Relaxed structures from a DFT study of Mg on Zr's site at the prismatic ⟨a⟩ edge dislocation in Zr (P63/mmc)

They can include metastable forms and reference structures, such as a clean host or a free molecule. Learned potentials proposed many of the starting structures, and made any amorphous part.

The defect in the dipole's cell (MgZr647), relaxed in PBEsol with the first 412 atoms held:
648
Lattice="42.8226 0 0 1.4974 33.2304 0 0 0 10.2462" pbc="T T T"
Zr 25.672 1.623 0.001
Zr 22.397 1.718 0.001
Zr 38.797 1.658 0.001
Zr 19.105 1.843 0.001
Zr 42.098 1.768 0.001
Zr 2.595 1.905 0.001
Zr 5.899 1.98 0.001
Zr 9.207 1.999 0
Zr 12.515 1.992 0
Zr 15.815 1.95 0.001
Zr 27.325 4.314 0.002
Zr 30.59 4.271 0.002
Zr 33.858 4.281 0.002
Zr 37.131 4.336 0.002
Zr 24.057 4.397 0.002
Zr 40.414 4.427 0.001
Zr 20.778 4.509 0.001
Zr 0.894 4.551 0.001
Zr 17.471 4.646 0.001
Zr 4.231 4.682 0.001
Zr 7.544 4.727 0
Zr 10.853 4.735 0
Zr 14.162 4.714 0.001
Zr 28.981 7.032 0.002
Zr 32.212 7.011 0.002
Zr 35.45 7.041 0.002
Zr 25.745 7.098 0.002
Zr 38.702 7.116 0.001
Zr 22.488 7.199 0.002
Zr 41.988 7.227 0.001
Zr 19.185 7.325 0.002
Zr 2.51 7.369 0
Zr 5.886 7.537 -0.001
Zr 15.815 7.493 0.002
Zr 9.193 7.571 0
Zr 12.492 7.559 0
Zr 27.467 9.833 0.002
Zr 30.615 9.784 0.002
Zr 33.768 9.786 0.002
Zr 36.917 9.84 0.002
Zr 24.33 9.92 0.002
Zr 40.05 9.937 0.001
Zr 21.213 10.041 0.002
Zr 43.151 10.082 0
Zr 18.153 10.219 0.001
Zr 3.355 10.304 0
Zr 6.324 10.525 0
Zr 15.158 10.459 0
Zr 9.267 10.57 -0.001
Zr 12.204 10.558 0.001
Zr 22.896 12.801 0.002
Zr 1.659 13.036 0
Zr 19.847 12.976 0.001
Zr 4.687 13.236 0
Zr 16.818 13.181 0.001
Zr 7.727 13.33 0
Zr 10.751 13.344 0
Zr 13.777 13.309 0.001
Zr 21.46 15.733 0.001
Zr 18.414 15.911 0.001
Zr 3.085 15.954 0
Zr 15.351 16.044 0
Zr 6.154 16.076 0
Zr 9.221 16.135 0
Zr 12.281 16.124 0
Zr 19.999 18.65 0.001
Zr 4.565 18.797 0
Zr 16.923 18.771 0
Zr 7.654 18.88 0
Zr 10.747 18.906 0
Zr 13.839 18.861 0
Zr 18.519 21.497 0
Zr 6.061 21.604 0
Zr 12.302 21.647 0
Zr 15.416 21.59 0
Zr 9.18 21.653 0
Zr 20.145 24.205 0
Zr 4.434 24.31 0.001
Zr 17.028 24.303 0
Zr 7.579 24.374 0
Zr 10.735 24.395 0
Zr 13.888 24.37 0
Zr 18.805 26.991 0
Zr 5.873 27.066 0.001
Zr 9.109 27.109 0
Zr 12.341 27.111 0
Zr 15.57 27.069 0
Zr 20.538 29.638 0
Zr 4.163 29.723 0.001
Zr 17.263 29.738 0
Zr 7.441 29.791 0
Zr 10.717 29.817 0
Zr 13.992 29.8 0
Zr 22.217 32.285 0.001
Zr 2.478 32.367 0.001
Zr 18.929 32.405 0.001
Zr 5.774 32.464 0.001
Zr 9.064 32.509 0
Zr 12.359 32.514 0
Zr 15.648 32.483 0.001
Zr 24.01 0.812 2.562
Zr 20.722 0.927 2.562
Zr 40.465 0.885 2.563
Zr 0.959 1.019 2.562
Zr 17.437 1.04 2.562
Zr 4.252 1.104 2.562
Zr 7.548 1.144 2.562
Zr 10.858 1.146 2.562
Zr 14.158 1.115 2.562
Zr 28.945 3.427 2.563
Zr 32.221 3.416 2.563
Zr 35.497 3.45 2.563
Zr 25.674 3.481 2.563
Zr 38.778 3.525 2.563
Zr 22.4 3.577 2.563
Zr 42.074 3.641 2.563
Zr 19.111 3.702 2.562
Zr 2.565 3.772 2.562
Zr 5.868 3.815 2.562
Zr 9.192 3.811 2.562
Zr 12.52 3.81 2.562
Zr 15.829 3.793 2.562
Zr 30.59 6.118 2.563
Zr 33.822 6.127 2.563
Zr 24.126 6.227 2.563
Zr 27.36 6.154 2.563
Zr 37.06 6.177 2.563
Zr 20.871 6.325 2.563
Zr 40.314 6.259 2.563
Zr 0.78 6.364 2.562
Zr 4.149 6.444 2.561
Zr 7.514 6.436 2.561
Zr 10.855 6.436 2.562
Zr 14.204 6.439 2.563
Zr 17.565 6.43 2.563
Zr 32.183 8.837 2.564
Zr 25.886 8.916 2.563
Zr 29.029 8.854 2.564
Zr 35.339 8.866 2.564
Zr 38.481 8.937 2.563
Zr 22.765 9.011 2.563
Zr 41.598 9.038 2.562
Zr 19.672 9.122 2.563
Zr 1.852 9.156 2.561
Zr 7.788 9.242 2.561
Zr 10.742 9.245 2.56
Zr 13.693 9.245 2.559
Zr 4.849 9.253 2.56
Zr 16.643 9.253 2.563
Zr 24.39 11.719 2.563
Zr 39.957 11.738 2.563
Zr 21.299 11.835 2.563
Zr 43.042 11.869 2.562
Zr 3.256 12.031 2.561
Zr 18.245 11.991 2.562
Zr 6.252 12.135 2.561
Zr 9.245 12.12 2.561
Zr 12.247 12.128 2.562
Zr 15.234 12.129 2.562
Zr 22.905 14.56 2.562
Zr 19.847 14.716 2.562
Zr 1.649 14.751 2.562
Zr 4.686 14.91 2.562
Zr 16.806 14.877 2.562
Zr 7.721 14.977 2.562
Zr 10.741 14.984 2.562
Zr 13.764 14.97 2.562
Zr 21.44 17.472 2.562
Zr 18.396 17.64 2.562
Zr 3.083 17.668 2.562
Zr 6.146 17.778 2.561
Zr 9.209 17.829 2.561
Zr 12.265 17.821 2.561
Zr 15.333 17.754 2.562
Zr 20.008 20.408 2.561
Zr 16.929 20.532 2.562
Zr 4.534 20.555 2.562
Zr 7.631 20.631 2.562
Zr 13.832 20.615 2.561
Zr 10.731 20.654 2.562
Zr 18.584 23.295 2.561
Zr 6 23.404 2.562
Zr 12.303 23.443 2.561
Zr 15.45 23.387 2.561
Zr 9.15 23.45 2.561
Zr 20.449 26.014 2.561
Zr 4.234 26.131 2.562
Zr 17.187 26.119 2.561
Zr 7.483 26.199 2.562
Zr 10.718 26.221 2.562
Zr 13.95 26.192 2.561
Zr 22.161 28.705 2.562
Zr 2.528 28.824 2.562
Zr 18.88 28.819 2.561
Zr 5.808 28.908 2.562
Zr 15.611 28.906 2.561
Zr 9.079 28.956 2.562
Zr 12.346 28.957 2.561
Zr 23.836 31.37 2.562
Zr 20.542 31.496 2.562
Zr 43.67 31.486 2.562
Zr 4.143 31.59 2.562
Zr 17.265 31.596 2.562
Zr 7.425 31.656 2.562
Zr 10.708 31.683 2.562
Zr 13.991 31.662 2.562
Zr 25.672 1.623 5.125
Zr 22.397 1.718 5.124
Zr 38.797 1.658 5.125
Zr 19.105 1.843 5.124
Zr 42.098 1.768 5.124
Zr 2.595 1.905 5.124
Zr 5.899 1.98 5.124
Zr 9.207 1.999 5.123
Zr 12.515 1.992 5.123
Zr 15.815 1.95 5.124
Zr 27.325 4.314 5.125
Zr 30.59 4.271 5.125
Zr 33.857 4.28 5.125
Zr 37.131 4.336 5.125
Zr 24.057 4.397 5.125
Zr 40.414 4.427 5.124
Zr 20.778 4.509 5.124
Zr 0.894 4.551 5.124
Zr 17.471 4.646 5.124
Zr 4.231 4.682 5.124
Zr 7.544 4.728 5.123
Zr 10.853 4.735 5.123
Zr 14.162 4.714 5.124
Zr 28.981 7.032 5.125
Zr 32.212 7.011 5.125
Zr 35.45 7.041 5.125
Zr 25.745 7.098 5.125
Zr 38.702 7.116 5.125
Zr 22.489 7.199 5.125
Zr 41.988 7.227 5.124
Zr 19.185 7.325 5.125
Zr 2.51 7.369 5.123
Zr 5.886 7.537 5.122
Zr 15.815 7.493 5.125
Zr 9.193 7.571 5.123
Zr 12.492 7.559 5.123
Zr 27.467 9.833 5.125
Zr 30.615 9.784 5.125
Zr 33.768 9.786 5.125
Zr 36.917 9.84 5.125
Zr 24.33 9.92 5.125
Zr 40.05 9.937 5.124
Zr 21.213 10.041 5.125
Zr 43.151 10.082 5.123
Zr 18.153 10.219 5.124
Zr 3.355 10.304 5.123
Zr 6.324 10.525 5.123
Zr 15.158 10.459 5.123
Zr 9.267 10.57 5.123
Zr 12.204 10.558 5.124
Zr 22.896 12.801 5.125
Zr 1.659 13.036 5.123
Zr 19.847 12.975 5.125
Zr 4.687 13.236 5.123
Zr 16.818 13.181 5.124
Zr 7.727 13.33 5.123
Zr 10.75 13.344 5.123
Zr 13.776 13.309 5.124
Zr 21.46 15.733 5.124
Zr 18.414 15.911 5.124
Zr 3.085 15.954 5.123
Zr 15.351 16.044 5.124
Zr 6.154 16.076 5.123
Zr 9.221 16.135 5.123
Zr 12.281 16.124 5.123
Zr 19.999 18.65 5.124
Zr 4.565 18.797 5.123
Zr 16.923 18.771 5.124
Zr 7.654 18.88 5.123
Zr 10.747 18.906 5.123
Zr 13.839 18.861 5.123
Zr 18.519 21.497 5.123
Zr 6.061 21.604 5.123
Zr 12.302 21.647 5.123
Zr 15.416 21.59 5.123
Zr 9.18 21.653 5.123
Zr 20.145 24.205 5.123
Zr 4.434 24.31 5.124
Zr 17.028 24.303 5.123
Zr 7.579 24.374 5.123
Zr 10.735 24.395 5.123
Zr 13.888 24.37 5.123
Zr 18.805 26.991 5.123
Zr 5.873 27.066 5.124
Zr 9.109 27.109 5.123
Zr 12.341 27.111 5.123
Zr 15.57 27.069 5.123
Zr 20.538 29.638 5.123
Zr 4.163 29.723 5.124
Zr 17.263 29.738 5.123
Zr 7.441 29.791 5.123
Zr 10.717 29.817 5.123
Zr 13.992 29.8 5.123
Zr 22.217 32.285 5.124
Zr 2.478 32.367 5.124
Zr 18.929 32.405 5.124
Zr 5.774 32.464 5.124
Zr 9.064 32.509 5.124
Zr 12.359 32.514 5.123
Zr 15.648 32.483 5.124
Zr 24.01 0.812 7.685
Zr 20.722 0.927 7.685
Zr 40.465 0.885 7.686
Zr 0.959 1.019 7.685
Zr 17.437 1.04 7.685
Zr 4.252 1.104 7.685
Zr 7.547 1.144 7.685
Zr 10.857 1.146 7.685
Zr 14.158 1.115 7.685
Zr 28.945 3.427 7.686
Zr 32.221 3.416 7.686
Zr 35.497 3.45 7.686
Zr 25.674 3.481 7.686
Zr 38.778 3.526 7.686
Zr 22.4 3.577 7.686
Zr 42.074 3.641 7.686
Zr 19.111 3.702 7.685
Zr 2.565 3.772 7.686
Zr 5.868 3.815 7.685
Zr 9.192 3.811 7.685
Zr 12.52 3.81 7.685
Zr 15.829 3.793 7.685
Zr 30.59 6.118 7.686
Zr 33.822 6.127 7.686
Zr 24.126 6.227 7.686
Zr 27.36 6.154 7.686
Zr 37.06 6.177 7.686
Zr 20.871 6.325 7.686
Zr 40.314 6.259 7.686
Zr 0.78 6.364 7.685
Zr 4.149 6.444 7.684
Zr 7.513 6.436 7.684
Zr 10.855 6.436 7.685
Zr 14.203 6.439 7.686
Zr 17.565 6.43 7.686
Zr 32.183 8.837 7.687
Zr 25.886 8.916 7.686
Zr 29.029 8.854 7.687
Zr 35.339 8.866 7.687
Zr 38.481 8.937 7.686
Zr 22.765 9.011 7.686
Zr 41.598 9.038 7.685
Zr 19.672 9.122 7.686
Zr 1.852 9.156 7.684
Zr 7.788 9.242 7.684
Zr 10.742 9.245 7.683
Zr 13.693 9.245 7.682
Zr 4.849 9.253 7.683
Zr 16.643 9.253 7.686
Zr 24.39 11.719 7.686
Zr 39.957 11.738 7.686
Zr 21.299 11.835 7.686
Zr 43.042 11.869 7.685
Zr 3.256 12.031 7.684
Zr 18.245 11.991 7.685
Zr 6.252 12.135 7.684
Zr 9.245 12.12 7.684
Zr 12.247 12.129 7.685
Zr 15.234 12.129 7.685
Zr 22.905 14.56 7.686
Zr 19.847 14.716 7.685
Zr 1.649 14.751 7.685
Zr 4.686 14.91 7.685
Zr 16.806 14.877 7.685
Zr 7.721 14.977 7.685
Zr 10.741 14.984 7.685
Zr 13.764 14.969 7.685
Zr 21.44 17.472 7.685
Zr 18.396 17.64 7.685
Zr 3.083 17.668 7.685
Zr 6.146 17.778 7.684
Zr 9.209 17.829 7.684
Zr 12.265 17.821 7.684
Zr 15.333 17.754 7.685
Zr 20.008 20.408 7.684
Zr 16.929 20.532 7.684
Zr 4.534 20.555 7.685
Zr 7.631 20.631 7.685
Zr 13.832 20.615 7.684
Zr 10.731 20.654 7.685
Zr 18.584 23.295 7.684
Zr 6 23.404 7.685
Zr 12.303 23.443 7.684
Zr 15.45 23.387 7.684
Zr 9.15 23.45 7.684
Zr 20.449 26.014 7.684
Zr 4.234 26.131 7.685
Zr 17.187 26.119 7.684
Zr 7.483 26.199 7.685
Zr 10.719 26.221 7.684
Zr 13.95 26.192 7.684
Zr 22.161 28.705 7.685
Zr 2.528 28.824 7.685
Zr 18.88 28.819 7.685
Zr 5.808 28.908 7.685
Zr 15.611 28.906 7.684
Zr 9.079 28.956 7.684
Zr 12.346 28.957 7.685
Zr 23.836 31.37 7.685
Zr 20.542 31.496 7.685
Zr 43.67 31.486 7.686
Zr 4.143 31.59 7.685
Zr 17.265 31.596 7.685
Zr 7.425 31.656 7.685
Zr 10.708 31.683 7.685
Zr 13.991 31.662 7.685
Zr 32.231 1.546 0.002
Zr 28.947 1.561 0.001
Zr 35.512 1.583 0.001
Zr 29.076 12.609 0.002
Zr 32.176 12.575 0.002
Zr 35.278 12.608 0.002
Zr 25.977 12.684 0.002
Zr 38.373 12.694 0.002
Zr 41.448 12.827 0.001
Zr 30.64 15.408 0
Zr 33.694 15.4 0.004
Zr 27.568 15.461 0.004
Zr 36.757 15.469 0.002
Zr 24.505 15.571 0.001
Zr 39.823 15.581 0.003
Zr 42.861 15.77 0.001
Zr 29.126 18.242 0
Zr 32.16 18.243 0.007
Zr 26.09 18.336 0.001
Zr 35.175 18.252 0.007
Zr 38.227 18.325 0.001
Zr 23.053 18.494 0
Zr 41.255 18.509 0
Zr 1.487 18.679 0
Zr 27.662 21.089 0
Zr 30.643 21.07 0.002
Zr 33.655 21.125 0.048
Zr 21.605 21.376 0.001
Zr 42.688 21.392 0.001
Zr 2.955 21.514 0.001
Zr 26.267 23.969 0.011
Zr 29.232 23.984 0.032
Zr 38.016 23.97 0.029
Zr 23.239 24.093 0
Zr 41.04 24.102 0.008
Zr 1.309 24.214 0.002
Zr 25.368 26.791 -0.001
Zr 28.722 26.787 0.003
Zr 32.077 26.776 0.008
Zr 35.429 26.781 0.008
Zr 38.806 26.78 0.004
Zr 22.061 26.891 0.001
Zr 42.164 26.888 0.003
Zr 2.624 26.989 0.001
Zr 27.105 29.431 0.002
Zr 30.416 29.41 0.001
Zr 33.749 29.41 0.002
Zr 37.077 29.412 0
Zr 23.824 29.513 0.001
Zr 40.375 29.473 0.002
Zr 43.693 29.614 0.001
Zr 28.78 32.106 0.002
Zr 32.082 32.077 0.002
Zr 35.393 32.085 0.002
Zr 38.687 32.138 0.001
Zr 25.5 32.179 0
Zr 41.982 32.231 0.001
Zr 27.291 0.741 2.563
Zr 30.581 0.715 2.563
Zr 33.879 0.726 2.563
Zr 37.167 0.782 2.563
Zr 27.494 11.633 2.563
Zr 30.609 11.582 2.563
Zr 33.732 11.586 2.563
Zr 36.85 11.643 2.563
Zr 32.159 14.329 2.564
Zr 25.982 14.445 2.563
Zr 29.071 14.366 2.563
Zr 35.256 14.367 2.564
Zr 38.341 14.457 2.564
Zr 41.421 14.577 2.563
Zr 30.619 17.11 2.563
Zr 33.683 17.112 2.563
Zr 27.55 17.179 2.563
Zr 36.756 17.183 2.563
Zr 24.486 17.3 2.562
Zr 39.824 17.305 2.563
Zr 42.866 17.494 2.562
Zr 29.123 19.912 2.563
Zr 32.134 19.904 2.564
Zr 35.19 19.925 2.564
Zr 26.082 20.035 2.562
Zr 38.224 20.02 2.563
Zr 23.057 20.23 2.562
Zr 41.244 20.237 2.563
Zr 1.457 20.431 2.563
Zr 30.745 22.664 2.564
Zr 36.525 22.71 2.564
Zr 27.767 22.759 2.563
Mg 33.631 22.753 2.564
Zr 24.759 22.981 2.562
Zr 39.522 22.972 2.564
Zr 21.7 23.168 2.561
Zr 42.57 23.18 2.563
Zr 2.861 23.315 2.563
Zr 27.112 25.731 2.561
Zr 30.429 25.679 2.564
Zr 33.738 25.735 2.564
Zr 37.054 25.705 2.565
Zr 23.755 25.886 2.561
Zr 40.445 25.899 2.563
Zr 43.779 26.026 2.563
Zr 28.773 28.518 2.563
Zr 32.083 28.506 2.564
Zr 35.404 28.52 2.564
Zr 25.466 28.573 2.562
Zr 38.713 28.562 2.563
Zr 42.054 28.709 2.563
Zr 30.424 31.236 2.563
Zr 33.736 31.236 2.563
Zr 27.123 31.275 2.563
Zr 37.047 31.258 2.563
Zr 40.348 31.347 2.562
Zr 32.23 1.546 5.125
Zr 28.947 1.561 5.125
Zr 35.513 1.582 5.125
Zr 29.076 12.609 5.125
Zr 32.176 12.576 5.124
Zr 35.278 12.608 5.124
Zr 25.977 12.684 5.125
Zr 38.373 12.694 5.125
Zr 41.448 12.827 5.124
Zr 30.64 15.408 5.127
Zr 33.694 15.4 5.123
Zr 27.568 15.461 5.123
Zr 36.757 15.469 5.126
Zr 24.505 15.571 5.124
Zr 39.823 15.58 5.123
Zr 42.861 15.77 5.124
Zr 29.126 18.241 5.127
Zr 32.16 18.243 5.121
Zr 26.09 18.335 5.125
Zr 35.175 18.251 5.121
Zr 38.227 18.325 5.126
Zr 23.053 18.494 5.125
Zr 41.256 18.509 5.126
Zr 1.487 18.679 5.124
Zr 27.662 21.089 5.126
Zr 30.644 21.069 5.126
Zr 33.655 21.124 5.081
Zr 36.652 21.062 5.129
Zr 24.655 21.223 5.127
Zr 39.644 21.223 5.13
Zr 21.605 21.376 5.123
Zr 42.688 21.392 5.126
Zr 2.955 21.514 5.124
Zr 26.268 23.969 5.113
Zr 29.233 23.984 5.099
Zr 38.017 23.97 5.102
Zr 23.239 24.093 5.123
Zr 41.041 24.102 5.12
Zr 1.31 24.214 5.125
Zr 25.367 26.791 5.124
Zr 28.721 26.787 5.121
Zr 32.075 26.776 5.12
Zr 35.427 26.782 5.121
Zr 38.804 26.78 5.124
Zr 22.061 26.891 5.122
Zr 42.165 26.888 5.123
Zr 2.624 26.989 5.123
Zr 27.105 29.431 5.123
Zr 30.416 29.41 5.126
Zr 33.748 29.41 5.126
Zr 37.077 29.412 5.127
Zr 23.824 29.513 5.124
Zr 40.375 29.472 5.124
Zr 43.693 29.614 5.124
Zr 28.78 32.106 5.124
Zr 32.082 32.077 5.125
Zr 35.393 32.084 5.125
Zr 38.687 32.137 5.124
Zr 25.5 32.179 5.125
Zr 41.982 32.231 5.125
Zr 32.149 23.969 5.184
Zr 35.118 23.982 5.191
Zr 27.29 0.738 7.686
Zr 30.582 0.712 7.686
Zr 33.877 0.723 7.686
Zr 37.167 0.78 7.686
Zr 27.494 11.632 7.686
Zr 30.608 11.581 7.686
Zr 33.732 11.584 7.686
Zr 36.851 11.641 7.686
Zr 32.16 14.326 7.687
Zr 25.982 14.445 7.686
Zr 29.068 14.365 7.686
Zr 35.256 14.364 7.687
Zr 38.342 14.454 7.687
Zr 41.421 14.576 7.686
Zr 30.625 17.112 7.687
Zr 33.682 17.093 7.687
Zr 27.551 17.171 7.686
Zr 36.749 17.179 7.686
Zr 24.486 17.3 7.686
Zr 39.822 17.296 7.686
Zr 42.865 17.493 7.686
Zr 29.126 19.915 7.686
Zr 32.17 19.89 7.687
Zr 35.157 19.905 7.687
Zr 26.084 20.031 7.685
Zr 38.219 20.016 7.687
Zr 23.056 20.235 7.685
Zr 41.243 20.236 7.686
Zr 1.457 20.433 7.686
Zr 30.677 22.662 7.687
Zr 33.628 22.662 7.688
Zr 36.586 22.707 7.686
Zr 27.747 22.759 7.686
Zr 24.764 22.995 7.685
Zr 39.532 22.988 7.688
Zr 21.702 23.167 7.684
Zr 42.569 23.186 7.687
Zr 2.861 23.314 7.686
Zr 27.114 25.722 7.685
Zr 30.438 25.656 7.688
Zr 33.737 25.674 7.688
Zr 37.047 25.683 7.687
Zr 23.749 25.891 7.684
Zr 40.463 25.899 7.686
Zr 43.783 26.029 7.685
Zr 28.772 28.504 7.686
Zr 32.079 28.489 7.687
Zr 35.404 28.503 7.687
Zr 25.469 28.569 7.685
Zr 38.716 28.554 7.686
Zr 42.055 28.708 7.686
Zr 30.423 31.232 7.686
Zr 33.735 31.229 7.686
Zr 27.126 31.27 7.686
Zr 37.046 31.256 7.686
Zr 40.346 31.344 7.686
Zr 36.652 21.063 10.245
Zr 24.654 21.223 10.243
Zr 39.644 21.224 10.244
Zr 32.148 23.969 10.192
Zr 35.118 23.981 10.182
